| crystal | symmetry | system | method | remark | result |
|---|---|---|---|---|---|
| trisilicon tetranitride | - | PKA on the N sublattice, β-Si3N4 structure, PKA off the threefold axes with 3 Si neighbors, 182-atom supercell, 0 K, recoil direction [0.1 -0.05 -0.05 1], 38° from the direction to a bonded neighbor, impact parameter 1.1 Å with the Si atom 1.4 Å ahead | r2SCAN molecular dynamics | not checked against measurements | stored energy of the relaxed damage for a recoil energy of 20.6 eV 10.96 eV |
| magnesium monoxide | Fm-3m, No. 225 | PKA on the Mg sublattice, one simulation of a primary knock-on atom with 6 bonds to oxygen, 0 K cell of 184 atoms, launched with 56.3 eV roughly 3° off [211] and 37° from head-on toward a bonded neighbor, launch line passing 1.1 Å from the oxygen atom 3.5 Å ahead | r²SCAN | not checked against measurements | total formation energy of the relaxed residual defects 10.05 eV |
| hafnium(IV) oxide | - | PKA on the O sublattice, baddeleyite-type monoclinic phase with a < b < c and β = 99°, 192-atom cell, T = 0 K, one run, primary knock-on atom bonded to 4 Hf, launched with 20.6 eV at ~3° off [001] and 50° from head-on with a bonded neighbour, aimed to miss the O atom 2.6 Å ahead by 0.2 Å | HSE06 on r2SCAN geometries | not checked against measurements | total formation energy of the relaxed residual defects 5.53 eV |
| ordered Si0.5Ge0.5 | F-43m, No. 216 | PKA on the Si sublattice, [1 1 0.17] knock-on in a 144-atom cell at 0 K, 4-fold coordinated by Ge, launched 28° from the vector to a bonded neighbour, initial line of flight passing 0.5 Å from the Si atom 3.9 Å ahead | r2SCAN molecular dynamics | not checked against measurements; may depend on the cell's size, as an interstitial ended nearer an image of its vacancy | stored energy of the relaxed damage for a recoil energy of 39.1 eV 6.90 eV |
| SiO2 | - | recoiling O atom, α-quartz structure, bonded to 2 Si, 180-atom cell at 0 K, kicked about 3° off [000-1], 45° from pointing at a bonded neighbour, on a line that passes 1.2 Å from the Si atom 1.1 Å ahead, one trajectory after a recoil of 20.6 eV | HSE06 on r2SCAN geometries | not checked against measurements | total formation energy of the relaxed residual defects 9.65 eV |
| aluminum(III) oxide | - | PKA on the Al sublattice, corundum structure, PKA coordinated by 6 O, 190-atom supercell at 0 K, recoil direction [1 -0.81 -0.19 -0.49], 39° from the direction to a bonded neighbor, impact parameter 0.7 Å with the Al atom 3.1 Å ahead, single trajectory, PKA energy 56.3 eV | r²SCAN | not checked against measurements | total formation energy of the relaxed residual defects 7.36 eV |
| gallium monoarsenide | F-43m, No. 216 | PKA on the As sublattice, single 17.2 eV recoil along [0.32 -0.48 1] in a 144-atom cell at 0 K, 4-fold Ga coordination, launched 26° from the vector to a bonded neighbour, initial line of flight passing 1.1 Å from the Ga atom 2.2 Å ahead | PBEsol on r2SCAN geometries | not checked against measurements | total formation energy of the relaxed residual defects 4.46 eV |
| Ge | Fd-3m | recoiling Ge atom, bonded to 4 Ge, 144-atom cell at 0 K, kicked along [-1 -0.52 -0.09], 43° from pointing at a bonded neighbour, on a line that passes 1.2 Å from the Ge atom 3.8 Å ahead, one trajectory after a recoil of 17.2 eV | PBEsol on r2SCAN geometries | not checked against measurements | total formation energy of the relaxed residual defects 4.57 eV |
| carborundum | F-43m, No. 216 | PKA on the C sublattice, one 22.6 eV recoil event along [1 0.08 0.09] in a 184-atom cell at 0 K, 4-fold coordinated by Si, launched 55° from the vector to a bonded neighbour, initial line of flight passing 0.5 Å from the C atom 4.3 Å ahead | r²SCAN | not checked against measurements | total formation energy of the relaxed residual defects 11.70 eV |
| aluminium nitride | P63mc, No. 186 | PKA on the N sublattice, wurtzite-type, 192-atom supercell at 0 K, recoil atom 4-fold coordinated by Al, launched along [0.11 0.08 -0.19 -1], 10° from head-on with a bonding partner, Al atom 1.9 Å along the launch line and 0.3 Å off it | r2SCAN molecular dynamics | not checked against measurements | stored energy of the relaxed damage for a recoil energy of 51.4 eV 9.56 eV |
| carbon | Fd-3m, No. 227 | PKA on the C sublattice, single 27.1 eV recoil along [-0.04 -0.73 1] in a 184-atom cell at 0 K, 4-fold C coordination, launched 35° from the vector to a bonded neighbour, initial line of flight passing 0.4 Å from the C atom 2.5 Å ahead | RPBE on r2SCAN geometries | not checked against measurements | total formation energy of the relaxed residual defects 7.15 eV |